DFT results

compound & symmetry & case & functional & remark & isotropic ¹⁷⁷Hf hyperfine coupling a [MHz] & axial ¹⁷⁷Hf hyperfine coupling b (A∥ = a + 2b) [MHz] \\
\hline
monoclinic HfO2 & P21/c & S on O's site next to Zr on Hf's site, charge -1, spin 1/2, on the O site with 3 Hf at a mean 2.08 Å, about C1 symmetry, nucleus: Hf with 7 O at 2.05 to 2.26 Å, 5.6 Å from the atom with the most spin & r2SCAN on HSE06 geometries & hardly checked against measurements for such a metal; the isotropic part lacks core polarization & 7.20 & -0.18 \\